Relaxed structures from a DFT study of Nb on Ge's site in Ge4Se3S (P-1)

They can include metastable forms and reference structures, such as a clean host or a free molecule. Learned potentials proposed many of the starting structures, and made any amorphous part.

A periodic cell (Ge31NbS8Se24, charge +3), relaxed in r2SCAN+rVV10 with forces of up to 0.13 eV/Å left:
64
Lattice="-11.7588 0.0165 -0.0215 3.5389 -2.9523 -10.8487 -3.7098 -11.5476 0.0072" pbc="T T T"
Nb -11.394 -13.712 -10.183
Ge -5.98 -13.267 -9.712
Ge -7.054 -7.562 -9.674
Se -2.212 -13.983 -9.451
Ge -3.445 -10.551 -9.493
Ge -1.087 -7.743 -9.522
Se 0.084 -11.178 -9.398
Ge -9.191 -10.565 -9.42
Ge 1.366 -4.991 -9.414
Ge -4.596 -4.72 -9.429
Se -9.477 -8.047 -9.257
Se -1.163 -5.214 -9.258
Se -7.16 -4.91 -9.253
Se -8.567 -13.712 -9.236
Se -5.98 -10.796 -9.229
Se -3.577 -8.043 -9.217
Se -7.655 -2.204 -7.412
S -2.889 -11.03 -7.163
Se -1.7 -2.213 -7.23
Se -0.615 -8.17 -7.051
Se -6.566 -7.855 -7.125
S -10.011 -5.177 -7.06
S -4.113 -5.085 -7.086
Ge -2.841 -13.417 -6.959
S -8.877 -10.835 -7.024
Ge -12.266 -10.707 -6.877
Ge -1.707 -4.73 -6.798
Ge -8.911 -13.263 -6.697
Ge -6.495 -10.409 -6.724
Ge -9.876 -7.615 -6.728
Ge -4.055 -7.507 -6.748
Ge -7.641 -4.692 -6.715
Ge -3.145 -1.219 -4.168
Ge -12.71 -12.645 -4.144
Ge -10.197 -9.732 -4.06
Ge -7.873 -6.995 -4.074
Ge -2.018 -6.869 -4.12
Ge -5.439 -4.05 -4.113
Ge 0.411 -3.888 -4.133
Ge -4.36 -9.69 -4.022
Se -4.309 -12.258 -3.8
Se -11.266 -6.405 -3.786
S -3.05 -3.622 -3.795
S -8.968 -3.448 -3.78
Se -10.247 -12.267 -3.724
S -1.973 -9.317 -3.684
Se -5.366 -6.593 -3.715
S -7.836 -9.383 -3.589
Se -2.407 -6.465 -1.607
Se -8.339 -6.429 -1.606
Se -5.938 -3.657 -1.609
Se -11.894 -3.477 -1.592
Se -3.48 -0.798 -1.639
Se -4.746 -9.459 -1.464
Se -10.827 -9.272 -1.543
Ge -13.285 -9.529 -1.414
Ge -8.453 -3.91 -1.378
Ge -2.66 -3.92 -1.387
Ge -0.313 -1.05 -1.385
Se -9.579 -0.507 -1.364
Ge -10.826 -6.719 -1.28
Ge -7.316 -9.864 -1.189
Ge -5.981 -1.176 -1.194
Ge -4.866 -6.841 -1.149

A periodic cell (Ge31NbS8Se24, charge +1, atomic moments summing to 1.4 μB), relaxed in r2SCAN+rVV10:
64
Lattice="-11.7588 0.0165 -0.0215 3.5389 -2.9523 -10.8487 -3.7098 -11.5476 0.0072" pbc="T T T"
Nb -11.806 -13.638 -10.023
Ge -7.084 -7.489 -9.698
Ge -5.846 -13.397 -9.518
Ge -9.286 -10.555 -9.488
Ge -1.109 -7.72 -9.495
Ge -3.425 -10.583 -9.406
Ge 1.275 -4.884 -9.412
Ge -4.555 -4.736 -9.426
Se -2.534 -13.915 -9.304
Se -0.022 -11.057 -9.346
Se -9.504 -8.017 -9.264
Se -7.136 -4.851 -9.275
Se -8.371 -13.764 -9.23
Se -5.946 -10.874 -9.205
Se -3.59 -8.066 -9.189
Se -1.238 -5.203 -9.206
Se -7.675 -2.149 -7.338
S -2.903 -11.012 -7.064
S -8.882 -10.857 -7.098
Se -6.593 -7.852 -7.144
S -10.016 -5.155 -7.06
S -4.127 -5.115 -7.057
Se -0.636 -8.098 -7.019
Se -1.721 -2.22 -7.02
Ge -12.277 -10.652 -6.837
Ge 0.843 -1.873 -6.806
Ge -8.896 -13.275 -6.746
Ge -6.514 -10.401 -6.745
Ge -9.89 -7.586 -6.739
Ge -4.09 -7.526 -6.722
Ge -1.726 -4.761 -6.73
Ge -7.648 -4.644 -6.731
Ge -8.936 -1.187 -4.26
Ge -10.194 -9.739 -4.116
Ge -7.88 -6.964 -4.11
Ge -2.042 -6.904 -4.081
Ge -5.439 -4.009 -4.118
Ge 0.444 -3.944 -4.135
Ge -3.144 -1.142 -4.114
Ge -4.344 -9.689 -3.98
Se -10.139 -12.291 -3.859
S -8.925 -3.596 -3.858
Se -4.293 -12.226 -3.758
Se -11.283 -6.452 -3.785
S -3.061 -3.555 -3.777
S -7.81 -9.37 -3.724
S -1.969 -9.324 -3.678
Se -5.372 -6.553 -3.738
Se -9.316 -0.733 -1.755
Se -10.759 -9.349 -1.603
Se -8.333 -6.467 -1.624
Se -2.439 -6.399 -1.594
Se -5.963 -3.618 -1.624
Se -11.862 -3.456 -1.591
Se -3.543 -0.716 -1.611
Ge -8.479 -3.939 -1.452
Ge -13.232 -9.778 -1.384
Se -4.839 -9.399 -1.427
Ge -2.651 -3.856 -1.382
Ge -0.011 -1.003 -1.372
Ge -7.419 -9.748 -1.314
Ge -10.823 -6.814 -1.281
Ge -6.043 -1.098 -1.325
Ge -4.905 -6.797 -1.17

A periodic cell (Ge31NbS8Se24, charge -1), relaxed in r2SCAN+rVV10 with forces of up to 0.18 eV/Å left:
64
Lattice="-11.7588 0.0165 -0.0215 3.5389 -2.9523 -10.8487 -3.7098 -11.5476 0.0072" pbc="T T T"
Nb -0.123 -13.394 -10.232
Ge -7.085 -7.442 -9.764
Ge -5.704 -13.459 -9.468
Ge -9.349 -10.538 -9.542
Se -0.086 -10.907 -9.376
Ge -3.38 -10.607 -9.355
Ge -1.078 -7.703 -9.446
Ge 1.304 -4.797 -9.435
Ge -4.486 -4.742 -9.42
Se -2.526 -13.868 -9.279
Se -9.496 -7.976 -9.262
Se -7.096 -4.853 -9.344
Se -8.192 -13.802 -9.172
Se -5.894 -10.924 -9.188
Se -3.561 -8.08 -9.177
Se -1.223 -5.183 -9.158
Se -7.594 -2.094 -7.499
Se -6.578 -7.867 -7.158
S -8.878 -10.874 -7.131
S -9.971 -5.109 -7.08
S -2.888 -11.028 -7.017
Se -0.614 -8.061 -6.961
S -4.127 -5.152 -7.041
Se -1.631 -2.258 -6.957
Ge -8.864 -13.285 -6.759
Ge -12.264 -10.642 -6.832
Ge -6.527 -10.407 -6.76
Ge -7.585 -4.571 -6.832
Ge 0.918 -1.916 -6.775
Ge -4.088 -7.56 -6.706
Ge -9.852 -7.537 -6.746
Ge -1.718 -4.8 -6.684
Ge -8.903 -1.254 -4.281
Ge -7.896 -6.952 -4.117
Ge -11.31 -3.99 -4.103
Ge -5.435 -3.975 -4.101
Ge -3.124 -1.119 -4.081
Ge -10.275 -9.722 -4.03
Ge -4.357 -9.684 -3.96
Ge -2.035 -7.022 -4.003
Se -10.117 -12.296 -3.87
S -8.909 -3.691 -3.886
S -7.849 -9.359 -3.752
Se -11.27 -6.521 -3.758
Se -5.376 -6.526 -3.761
S -3.053 -3.54 -3.757
Se -4.28 -12.202 -3.729
S -2.05 -9.388 -3.408
Se -9.246 -0.882 -1.804
Se -8.314 -6.506 -1.623
Se -2.459 -6.401 -1.565
Se -5.989 -3.595 -1.615
Se -11.867 -3.464 -1.587
Se -3.586 -0.671 -1.593
Se -10.817 -9.399 -1.548
Ge -8.507 -3.959 -1.474
Se -5.013 -9.365 -1.431
Ge -2.621 -3.856 -1.362
Ge -7.614 -9.697 -1.344
Ge -10.812 -6.915 -1.251
Ge -6.082 -1.062 -1.335
Ge 0.073 -0.865 -1.323
Ge -4.951 -6.778 -1.207
Ge -13.542 -10.033 -1.044

A periodic cell (Ge31NbS8Se24, charge -1, atomic moments summing to 1.4 μB), relaxed in r2SCAN+rVV10:
64
Lattice="-11.7588 0.0165 -0.0215 3.5389 -2.9523 -10.8487 -3.7098 -11.5476 0.0072" pbc="T T T"
Nb -0.211 -13.248 -10.317
Ge -5.79 -13.493 -9.486
Ge -9.35 -10.527 -9.522
Ge -6.916 -7.686 -9.526
Ge -1.061 -7.7 -9.498
Ge 1.327 -4.774 -9.497
Ge -3.413 -10.617 -9.389
Ge -4.449 -4.854 -9.395
Se -2.595 -13.822 -9.329
Se -0.093 -10.802 -9.329
Se -8.285 -13.872 -9.224
Se -5.93 -10.955 -9.187
Se -3.559 -8.086 -9.187
Se -9.419 -7.984 -9.23
Se -6.971 -5.183 -9.238
Se -1.184 -5.179 -9.183
Se -7.657 -2.178 -7.601
S -8.894 -10.913 -7.132
S -9.957 -5.089 -7.133
S -2.913 -10.984 -7.039
Se -6.521 -8.03 -7.009
Se -0.629 -8.03 -6.99
S -4.043 -5.189 -7.018
Se -1.673 -2.266 -6.974
Ge -8.951 -13.329 -6.828
Ge -12.269 -10.601 -6.827
Ge -9.875 -7.507 -6.752
Ge -7.583 -4.606 -6.828
Ge 0.895 -1.87 -6.819
Ge -6.512 -10.577 -6.724
Ge -3.999 -7.605 -6.698
Ge -1.643 -4.801 -6.695
Ge -8.95 -1.205 -4.2
Ge -10.294 -9.706 -4.084
Ge -4.385 -9.711 -4.054
Ge -7.923 -6.912 -4.127
Ge -5.436 -3.913 -4.124
Ge -3.087 -1.129 -4.064
Ge -2.039 -6.979 -4.035
Ge 0.401 -3.951 -4.04
Se -10.144 -12.271 -3.892
S -7.882 -9.338 -3.789
Se -11.281 -6.496 -3.809
Se -5.394 -6.467 -3.81
S -8.929 -3.624 -3.841
Se -4.262 -12.204 -3.658
S -3.044 -3.543 -3.745
S -2.062 -9.391 -3.55
Se -9.246 -0.831 -1.687
Se -10.816 -9.382 -1.598
Se -5.036 -9.248 -1.571
Se -8.353 -6.469 -1.632
Se -2.484 -6.421 -1.589
Se -5.974 -3.562 -1.633
Se -11.813 -3.506 -1.577
Se -3.578 -0.639 -1.605
Ge -8.496 -3.927 -1.451
Ge -7.613 -9.648 -1.398
Ge -2.547 -3.872 -1.358
Ge -6.078 -1.033 -1.362
Ge -10.862 -6.869 -1.3
Ge -5.004 -6.696 -1.283
Ge -13.5 -9.957 -1.241
Ge 0.056 -0.803 -1.21

A periodic cell (Ge31NbS8Se24, atomic moments summing to 2 μB), relaxed in r2SCAN+rVV10:
64
Lattice="-11.7588 0.0165 -0.0215 3.5389 -2.9523 -10.8487 -3.7098 -11.5476 0.0072" pbc="T T T"
Nb -0.166 -13.291 -10.274
Ge -5.8 -13.485 -9.486
Ge -9.327 -10.517 -9.466
Ge -6.913 -7.686 -9.497
Ge -1.067 -7.701 -9.495
Ge 1.323 -4.8 -9.457
Ge -3.414 -10.609 -9.39
Ge -4.466 -4.841 -9.394
Se -2.569 -13.832 -9.334
Se -0.077 -10.828 -9.328
Se -8.301 -13.854 -9.228
Se -5.931 -10.95 -9.187
Se -3.563 -8.077 -9.187
Se -9.417 -7.992 -9.212
Se -6.987 -5.175 -9.234
Se -1.186 -5.179 -9.195
Se -7.647 -2.186 -7.56
S -8.888 -10.91 -7.101
S -9.968 -5.1 -7.109
S -2.912 -10.988 -7.044
Se -6.522 -8.02 -6.992
Se -0.635 -8.03 -6.991
S -4.054 -5.183 -7.023
Se -1.674 -2.258 -6.986
Ge -8.938 -13.334 -6.811
Ge -12.275 -10.599 -6.835
Ge -7.585 -4.617 -6.812
Ge 0.895 -1.868 -6.822
Ge -6.497 -10.57 -6.723
Ge -3.999 -7.598 -6.698
Ge -9.886 -7.519 -6.735
Ge -1.655 -4.791 -6.71
Ge -8.948 -1.188 -4.237
Ge -10.295 -9.72 -4.099
Ge -4.356 -9.726 -4.058
Ge -7.938 -6.926 -4.113
Ge -2.05 -6.921 -4.07
Ge -5.444 -3.954 -4.147
Ge 0.415 -3.913 -4.09
Ge -3.111 -1.147 -4.115
Se -10.156 -12.265 -3.86
Se -5.407 -6.499 -3.794
Se -11.294 -6.444 -3.804
S -8.939 -3.593 -3.83
S -3.053 -3.559 -3.766
Se -4.279 -12.237 -3.715
S -7.911 -9.341 -3.735
S -2.016 -9.348 -3.619
Se -9.318 -0.762 -1.728
Se -10.857 -9.337 -1.571
Se -4.967 -9.287 -1.561
Se -8.382 -6.457 -1.618
Se -2.483 -6.4 -1.602
Se -5.972 -3.586 -1.642
Se -11.843 -3.483 -1.571
Se -3.564 -0.679 -1.626
Ge -8.488 -3.922 -1.431
Ge -2.622 -3.858 -1.373
Ge -13.321 -9.845 -1.33
Ge -7.514 -9.706 -1.347
Ge -10.894 -6.792 -1.288
Ge -4.989 -6.716 -1.263
Ge -6.059 -1.068 -1.332
Ge -0.018 -0.993 -1.275

A periodic cell (Ge31NbS8Se24, charge +2, atomic moments summing to 0.7 μB), relaxed in r2SCAN+rVV10:
64
Lattice="-11.7588 0.0165 -0.0215 3.5389 -2.9523 -10.8487 -3.7098 -11.5476 0.0072" pbc="T T T"
Nb -11.377 -13.722 -10.517
Ge -6.09 -13.276 -9.679
Ge -7.096 -7.428 -9.652
Se -2.162 -13.974 -9.455
Ge -3.454 -10.559 -9.502
Ge -1.086 -7.725 -9.533
Se 0.112 -11.226 -9.412
Ge -9.204 -10.554 -9.395
Ge 1.378 -4.957 -9.399
Ge -4.684 -4.641 -9.424
Se -8.723 -13.663 -9.159
Se -6 -10.8 -9.236
Se -9.495 -8.011 -9.246
Se -3.577 -8.044 -9.22
Se -1.164 -5.201 -9.245
Se -7.221 -4.761 -9.162
S -2.901 -11.026 -7.173
Se -1.694 -2.209 -7.217
Se -0.632 -8.158 -7.057
Se -6.573 -7.846 -7.123
S -4.126 -5.072 -7.084
Ge -2.832 -13.424 -7.007
S -8.882 -10.8 -6.985
S -10.046 -5.15 -7.019
Ge -12.271 -10.703 -6.95
Ge -4.065 -7.486 -6.758
Ge -1.725 -4.722 -6.797
Se -7.68 -2.164 -6.82
Ge -6.491 -10.391 -6.735
Ge -9.905 -7.592 -6.72
Ge -8.875 -13.228 -6.567
Ge -7.674 -4.713 -6.565
Ge -8.722 -1.349 -4.64
Ge -11.284 -3.941 -4.19
Ge -3.152 -1.195 -4.151
Ge -10.144 -9.76 -4.067
Ge -4.37 -9.709 -4.066
Ge -2.041 -6.863 -4.119
Ge -5.434 -4.043 -4.096
Ge -7.873 -6.993 -4.041
Se -4.287 -12.265 -3.887
S -1.982 -9.323 -3.762
Se -11.278 -6.458 -3.795
S -8.901 -3.66 -3.815
S -3.053 -3.607 -3.794
Se -10.089 -12.282 -3.73
Se -5.364 -6.584 -3.704
S -7.803 -9.386 -3.569
Se -10.845 -9.283 -1.552
Se -8.351 -6.454 -1.573
Se -2.41 -6.461 -1.605
Se -5.94 -3.657 -1.601
Se -11.872 -3.485 -1.618
Se -3.473 -0.799 -1.606
Ge -13.277 -9.613 -1.534
Se -4.76 -9.451 -1.499
Ge -0.216 -1.066 -1.521
Ge -8.468 -3.913 -1.414
Ge -2.645 -3.91 -1.391
Se -9.523 -0.557 -1.43
Ge -10.845 -6.726 -1.275
Ge -7.313 -9.876 -1.155
Ge -5.987 -1.166 -1.202
Ge -4.861 -6.838 -1.137

A periodic cell (Ge31NbS8Se24, charge +3), relaxed in r2SCAN+rVV10 with forces of up to 0.12 eV/Å left:
64
Lattice="-11.7588 0.0165 -0.0215 3.5389 -2.9523 -10.8487 -3.7098 -11.5476 0.0072" pbc="T T T"
Ge -11.829 -13.283 -9.55
Ge -6.962 -7.523 -9.542
Ge -5.909 -13.383 -9.418
Ge -9.437 -10.502 -9.409
Ge -0.999 -7.843 -9.388
Ge 1.371 -4.855 -9.427
Ge -4.551 -4.712 -9.377
Se -2.542 -13.837 -9.251
Se -9.458 -7.947 -9.259
Se -8.413 -13.722 -9.158
Ge -3.374 -10.64 -9.199
Se -1.127 -5.274 -9.188
Se -3.496 -8.132 -9.128
Se -7.063 -4.98 -9.115
Se -5.94 -10.89 -8.966
Se -0.154 -10.834 -8.811
S -9.127 -10.765 -6.987
Se -6.537 -7.874 -7.009
S -9.985 -5.127 -7.049
S -4.066 -5.146 -7.038
Se -1.714 -2.31 -6.969
Se -7.73 -1.965 -7.018
S -2.712 -11.102 -6.779
Se -0.475 -8.238 -6.812
Ge -8.908 -13.19 -6.677
Ge -9.758 -7.539 -6.747
Ge -4.017 -7.539 -6.679
Ge -1.682 -4.848 -6.726
Ge 0.818 -2.011 -6.748
Ge -7.684 -4.63 -6.589
Ge -6.615 -10.341 -6.512
Nb -12.061 -10.794 -6.043
Ge -4.179 -10.017 -4.534
Ge -1.809 -7.034 -4.455
Ge -3.046 -1.3 -4.324
Ge -7.907 -6.78 -4.159
Ge -5.427 -3.957 -4.215
Ge 0.377 -3.988 -4.172
Se -10.429 -12.058 -4.102
S -1.735 -9.576 -4.082
Ge -10.279 -9.5 -4.088
Ge -9.236 -1.139 -4.06
S -7.949 -9.226 -3.901
Se -5.396 -6.474 -3.867
S -3.049 -3.655 -3.858
S -8.999 -3.465 -3.88
Se -4.214 -12.444 -3.828
Se -11.15 -6.52 -3.821
Se -4.824 -9.439 -1.982
Se -2.417 -6.598 -1.823
Se -3.588 -0.672 -1.804
Se -10.769 -9.322 -1.674
Se -8.322 -6.36 -1.65
Se -11.864 -3.649 -1.67
Se -5.985 -3.485 -1.718
Ge -13.306 -9.667 -1.619
Se -9.456 -0.673 -1.637
Ge -7.314 -9.695 -1.53
Ge -2.622 -4.078 -1.474
Ge -8.489 -3.822 -1.452
Ge -4.875 -6.962 -1.424
Ge -10.814 -6.765 -1.285
Ge -0.225 -1.135 -1.274
Ge -6.003 -1.025 -1.276

A periodic cell (Ge31NbS8Se24, charge +1, atomic moments summing to 1.4 μB), relaxed in r2SCAN+rVV10 with forces of up to 0.14 eV/Å left:
64
Lattice="-11.7588 0.0165 -0.0215 3.5389 -2.9523 -10.8487 -3.7098 -11.5476 0.0072" pbc="T T T"
Ge -5.903 -13.44 -9.509
Ge -11.831 -13.223 -9.527
Ge -6.998 -7.489 -9.518
Ge -3.385 -10.641 -9.372
Ge -9.403 -10.489 -9.42
Ge -1.032 -7.784 -9.441
Ge 1.361 -4.806 -9.405
Ge -4.609 -4.748 -9.402
Se -8.421 -13.76 -9.234
Se -2.542 -13.794 -9.235
Se -5.926 -10.912 -9.219
Se -3.535 -8.109 -9.218
Se -9.474 -7.948 -9.21
Se -1.145 -5.227 -9.17
Se -7.112 -4.97 -9.062
Se -0.143 -10.768 -8.871
S -8.819 -10.849 -7.068
S -4.1 -5.152 -7.063
Se -11.415 -13.416 -6.974
Se -6.512 -7.948 -7.038
S -10.037 -5.088 -7.024
Se -1.803 -2.271 -7.019
S -3.056 -11.035 -6.946
Se -0.591 -8.101 -6.874
Ge -4.012 -7.564 -6.757
Ge -8.815 -13.237 -6.744
Ge -6.439 -10.483 -6.742
Ge -9.849 -7.516 -6.682
Ge -1.738 -4.788 -6.715
Ge 0.717 -1.885 -6.739
Ge -7.738 -4.542 -6.514
Nb -12.461 -10.716 -6.211
Ge -1.885 -6.982 -4.471
Ge -4.349 -9.884 -4.357
Ge -10.191 -9.824 -4.177
Ge -7.904 -6.899 -4.208
Ge 0.392 -3.913 -4.176
Ge -3.123 -1.219 -4.168
Ge -12.57 -12.623 -4.067
S -1.872 -9.518 -4.101
Ge -5.46 -3.97 -4.124
Se -4.306 -12.374 -3.859
S -7.854 -9.33 -3.88
Se -11.203 -6.458 -3.907
Se -5.396 -6.514 -3.871
S -8.951 -3.438 -3.907
S -3.071 -3.616 -3.832
Se -10.099 -12.323 -3.721
Se -4.832 -9.414 -1.798
Se -10.78 -9.326 -1.761
Se -2.438 -6.554 -1.812
Ge -13.295 -9.643 -1.656
Se -8.367 -6.395 -1.709
Se -11.847 -3.592 -1.677
Se -9.44 -0.633 -1.704
Se -5.953 -3.629 -1.613
Se -3.497 -0.704 -1.644
Ge -7.345 -9.706 -1.482
Ge -2.604 -4.043 -1.466
Ge -8.483 -3.88 -1.461
Ge -4.909 -6.902 -1.402
Ge -10.869 -6.788 -1.402
Ge -0.218 -1.071 -1.352
Ge -5.964 -1.116 -1.192

A periodic cell (Ge31NbS8Se24, charge -1, atomic moments summing to 1.4 μB), relaxed in r2SCAN+rVV10:
64
Lattice="-11.7588 0.0165 -0.0215 3.5389 -2.9523 -10.8487 -3.7098 -11.5476 0.0072" pbc="T T T"
Ge -6.973 -7.704 -9.574
Ge -5.81 -13.461 -9.534
Ge -4.478 -4.852 -9.476
Ge -11.763 -13.237 -9.427
Ge -1.019 -7.703 -9.442
Ge 1.414 -4.748 -9.398
Se -8.323 -13.856 -9.31
Se -5.924 -10.934 -9.263
Ge -9.474 -10.581 -9.336
Ge -3.374 -10.615 -9.339
Se -7.002 -5.167 -9.277
Se -3.537 -8.064 -9.236
Se -9.468 -8.038 -9.176
Se -1.107 -5.137 -9.22
Se -2.473 -13.76 -9.14
Se -0.134 -10.849 -8.603
S -8.775 -10.989 -7.061
Se -6.512 -8.041 -7.078
S -4.051 -5.162 -7.102
S -9.88 -5.098 -7.067
Se -7.527 -2.291 -7.031
Se -1.767 -2.242 -7.036
S -3.166 -10.899 -6.917
Se -0.662 -7.837 -6.907
Ge -6.411 -10.589 -6.758
Ge -4.005 -7.582 -6.768
Ge -7.484 -4.802 -6.756
Ge -5.001 -1.86 -6.816
Ge -9.911 -7.508 -6.655
Ge -1.671 -4.768 -6.716
Ge -2.966 -13.278 -6.62
Nb -0.904 -10.283 -5.978
Ge -12.473 -12.348 -4.286
Ge -10.57 -10.04 -4.321
Ge -4.558 -9.701 -4.167
Ge -7.928 -7.025 -4.189
Ge -2.075 -6.805 -4.196
Ge -11.248 -3.902 -4.205
Ge -5.452 -3.974 -4.148
Ge -3.116 -1.153 -4.148
Se -4.315 -12.247 -3.857
S -7.83 -9.384 -3.875
S -2.113 -9.263 -3.937
Se -11.298 -6.458 -3.891
Se -5.398 -6.52 -3.863
S -8.916 -3.535 -3.895
Se -10.021 -12.418 -3.825
S -3.059 -3.576 -3.812
Se -10.845 -9.406 -1.879
Se -9.413 -0.592 -1.844
Se -8.376 -6.478 -1.687
Se -2.49 -6.443 -1.661
Se -11.841 -3.558 -1.697
Se -4.891 -9.365 -1.641
Ge -8.531 -3.917 -1.568
Se -5.959 -3.65 -1.65
Se -3.499 -0.675 -1.639
Ge -7.452 -9.651 -1.539
Ge -13.334 -9.641 -1.535
Ge -10.863 -6.88 -1.425
Ge -4.998 -6.829 -1.369
Ge -2.608 -3.897 -1.445
Ge -0.144 -1.042 -1.388
Ge -5.981 -1.125 -1.292

A periodic cell (Ge31NbS8Se24, charge -3), relaxed in r2SCAN+rVV10 with forces of up to 0.16 eV/Å left:
64
Lattice="-11.7588 0.0165 -0.0215 3.5389 -2.9523 -10.8487 -3.7098 -11.5476 0.0072" pbc="T T T"
Ge -6.949 -7.759 -9.569
Ge -5.787 -13.504 -9.507
Ge -4.436 -4.883 -9.468
Ge -11.757 -13.228 -9.388
Ge -0.97 -7.676 -9.406
Ge 1.423 -4.742 -9.381
Se -8.305 -13.889 -9.306
Se -5.903 -10.965 -9.262
Ge -9.484 -10.611 -9.306
Ge -3.351 -10.646 -9.341
Se -6.968 -5.215 -9.302
Se -3.496 -8.081 -9.218
Se -1.083 -5.132 -9.171
Se -2.461 -13.764 -9.075
Se -9.448 -8.065 -9.146
Se -0.154 -10.838 -8.534
S -8.731 -11.037 -7.06
Se -6.49 -8.078 -7.072
S -4.033 -5.183 -7.085
S -9.829 -5.119 -7.055
Se -7.485 -2.348 -7.027
Se -1.762 -2.25 -7.005
S -3.225 -10.875 -6.896
Se -0.651 -7.751 -6.861
Ge -3.979 -7.609 -6.755
Ge -7.432 -4.845 -6.786
Ge -4.96 -1.9 -6.807
Ge -6.361 -10.629 -6.744
Ge -9.884 -7.528 -6.616
Ge -1.669 -4.781 -6.608
Ge -2.944 -13.24 -6.525
Nb -0.977 -10.198 -6.005
Ge -12.513 -12.131 -4.45
Ge -10.714 -10.098 -4.472
Ge -11.2 -3.948 -4.159
Ge -6.912 -12.608 -4.084
Ge -4.608 -9.631 -4.104
Ge -7.942 -7.045 -4.125
Ge -2.11 -6.764 -4.135
Ge -5.499 -3.926 -4.115
S -2.147 -9.212 -4.024
S -8.896 -3.697 -3.854
Se -10.049 -12.441 -3.821
Se -4.379 -12.195 -3.84
S -7.738 -9.368 -3.816
Se -11.32 -6.487 -3.832
Se -5.403 -6.48 -3.828
S -3.111 -3.493 -3.791
Se -10.864 -9.437 -1.938
Se -9.443 -0.558 -1.92
Se -11.856 -3.529 -1.68
Ge -13.354 -9.623 -1.61
Se -4.875 -9.324 -1.572
Se -8.369 -6.545 -1.612
Se -2.511 -6.375 -1.625
Ge -8.548 -3.974 -1.565
Se -5.975 -3.635 -1.618
Se -3.535 -0.65 -1.586
Ge -7.461 -9.61 -1.495
Ge -10.865 -6.962 -1.376
Ge -2.634 -3.818 -1.439
Ge -0.139 -1.003 -1.4
Ge -5.022 -6.781 -1.335
Ge -6.053 -1.072 -1.323

A periodic cell (Ge31NbS8Se24, charge -3, atomic moments summing to 1.3 μB), relaxed in r2SCAN+rVV10 with forces of up to 0.17 eV/Å left:
64
Lattice="-11.7588 0.0165 -0.0215 3.5389 -2.9523 -10.8487 -3.7098 -11.5476 0.0072" pbc="T T T"
Ge -5.87 -13.472 -9.59
Ge -6.953 -7.737 -9.593
Ge -4.472 -4.832 -9.499
Ge -11.771 -13.224 -9.418
Ge -3.412 -10.62 -9.412
Ge -1.006 -7.708 -9.437
Ge 1.427 -4.743 -9.408
Se -8.366 -13.854 -9.288
Se -5.981 -10.948 -9.32
Ge -9.506 -10.606 -9.332
Se -6.985 -5.192 -9.295
Se -9.447 -8.054 -9.182
Se -3.518 -8.073 -9.208
Se -1.088 -5.144 -9.223
Se -2.48 -13.766 -9.14
Se -0.182 -10.839 -8.599
S -8.758 -11.009 -7.073
Se -6.483 -8.061 -7.082
S -4.049 -5.188 -7.114
S -9.861 -5.117 -7.074
Se -1.781 -2.237 -7.071
S -3.291 -10.901 -7.019
Se -7.533 -2.329 -7.021
Se -0.619 -7.809 -6.901
Ge -6.377 -10.622 -6.8
Ge -7.469 -4.831 -6.777
Ge -5.012 -1.867 -6.778
Ge -3.979 -7.603 -6.732
Ge -9.884 -7.524 -6.66
Ge -1.679 -4.765 -6.728
Ge -2.982 -13.246 -6.615
Nb -1.085 -10.213 -5.968
Ge -10.657 -10.027 -4.595
Ge -12.355 -12.133 -4.455
Ge -2.081 -6.794 -4.154
Ge -11.194 -3.955 -4.176
Ge -6.848 -12.655 -4.121
Ge -4.631 -9.627 -4.099
Ge -7.888 -7.081 -4.128
Ge -5.479 -3.947 -4.111
Se -9.993 -12.418 -3.877
S -2.175 -9.203 -3.943
S -8.89 -3.689 -3.869
Se -4.354 -12.195 -3.847
S -7.605 -9.386 -3.83
Se -11.308 -6.499 -3.849
Se -5.363 -6.49 -3.819
S -3.077 -3.535 -3.803
Se -10.857 -9.418 -1.88
Se -9.41 -0.579 -1.852
Se -11.824 -3.528 -1.683
Se -8.354 -6.559 -1.623
Se -2.468 -6.42 -1.607
Ge -8.539 -3.991 -1.576
Se -5.971 -3.646 -1.615
Se -3.544 -0.686 -1.622
Ge -13.293 -9.666 -1.48
Ge -7.426 -9.645 -1.514
Se -4.847 -9.341 -1.548
Ge -10.859 -6.957 -1.354
Ge -2.591 -3.875 -1.445
Ge -6.053 -1.098 -1.351
Ge -0.094 -0.999 -1.384
Ge -4.965 -6.809 -1.314
